Computed values

1. antiperovskite Ti₃AlC: LAK DOS within ~0.4 eV of EF 0.619 states/eV per atom